Simulation summary

PBEsol+D3 predicts that a trigonal tellurium(0001) slab [#152] (thickness t = 11.9 Å) (remark: doubtful: it includes the strain energy of another functional's geometry) has a surface energy γ of 0.58 J m⁻².
PET-OMat-S (machine-learned potential) predicts that a tetragonal ordered Hf0.5Zr0.5Al3(100) slab [#107] (thickness t = 4.0 Å) has a surface energy γ of 1.58 J m⁻².
r2SCAN predicts that the (11-20) surface of Li2SnN2 [P-3m1] (9.8 Å film) has a surface energy γ of 1.59 J m⁻².
r2SCAN predicts that an orthorhombic VWN2(100) slab [#44] (thickness t = 4.2 Å) (remark: doubtful: it includes the strain energy of another functional's geometry) has a surface energy γ of 3.05 J m⁻².
PET-OMat-S+D3(BJ) (machine-learned potential) gives a zinc-blende cadmium selenide(110) slab [#216] (thickness t = 6.6 Å) a surface energy γ of 0.48 J m⁻².
LDA gives a trigonal Al2NP(11-20) slab [#156] (thickness t = 3.5 Å) a surface energy γ of 0.58 J m⁻².
PW91 predicts that the (010) surface of Ba2LaNbO6 [C2/m] (6.1 Å film) (remark: doubtful: it includes the strain energy of another functional's geometry) has a surface energy γ of 0.85 J m⁻².
PBE predicts that a monoclinic Ga3AlAs2P2(010) slab [#8] (thickness t = 9.8 Å) (remark: doubtful: it includes the strain energy of another functional's geometry) has a surface energy γ of 0.69 J m⁻².
LDA predicts that the (11-20) surface of Ga3In2Sb5 [R3m] (8.9 Å film) (remark: doubtful: it includes the strain energy of another functional's geometry) has a surface energy γ of 0.57 J m⁻².
SevenNet-l3i5 (machine-learned potential) gives a trigonal GaAlNP(11-20) slab [#156] (thickness t = 3.5 Å) a surface energy γ of 0.34 J m⁻².
rigid-ion Morse (force field) gives a monoclinic Li4SiGeO6(010) slab [#8] (thickness t = 9.5 Å) a surface energy γ of 0.77 J m⁻².
PBE predicts that a CaF2-type cobalt disilicide(111) slab (thickness t = 9.2 Å) (remark: doubtful: it includes the strain energy of another functional's geometry) has a surface energy γ of 1.58 J m⁻².
PBE predicts that a tetragonal TaTiC2(110) slab [#123] (thickness t = 8.8 Å) (remark: doubtful: it includes the strain energy of another functional's geometry) has a surface energy γ of 1.45 J m⁻².
SCAN gives the (0001) surface of Li3Bi [P63/mmc] (4.2 Å film) (remark: doubtful: it includes the strain energy of another functional's geometry) a surface energy γ of 0.40 J m⁻².
LDA gives a trigonal Pb2SnSeTe2(10-10) slab [#164] (thickness t = 3.9 Å) a surface energy γ of 0.63 J m⁻².
LDA gives the (111) surface plane of cubic ruthenium metal (Ru) [#225] (thickness t = 11.0 Å) (remark: doubtful: it includes the strain energy of another functional's geometry) a surface energy γ of 2.87 J m⁻².
r2SCAN predicts that a rhombohedral TiNiSi4(11-20) slab [#166] (thickness t = 5.5 Å) has a surface energy γ of 1.62 J m⁻².
r2SCAN predicts that a hexagonal ordered Sn0.5Ge0.5(10-10) slab [#194] (thickness t = 17.8 Å) (remark: doubtful: it includes the strain energy of another functional's geometry) has a surface energy γ of 0.44 J m⁻².
SevenNet-0+D3(BJ) (machine-learned potential) predicts that the (11-20) surface plane of trigonal magnesium silicon nitride (MgSiN2) [#156] (thickness t = 7.8 Å) has a surface energy γ of 1.36 J m⁻².
PET-MAD-S 1.6 (machine-learned potential) predicts that a trigonal CuZnS2(11-20) slab [#156] (thickness t = 3.8 Å) has a surface energy γ of 0.46 J m⁻².
r2SCAN predicts that the (100) surface of Ti2Mo2CN [Imm2] (6.3 Å film) (remark: doubtful: it includes the strain energy of another functional's geometry) has a surface energy γ of 2.14 J m⁻².
PBE gives a trigonal Pt2Ga3(0001) slab [#164] (thickness t = 15.7 Å) (remark: doubtful: it includes the strain energy of another functional's geometry) a surface energy γ of 1.07 J m⁻².
PBEsol gives a tetragonal NaPd3(100) slab [#139] (thickness t = 7.9 Å) a surface energy γ of 1.00 J m⁻².
PBEsol gives the (11-20) surface of CdZn4S5 [R3m] (3.8 Å film) a surface energy γ of 0.37 J m⁻².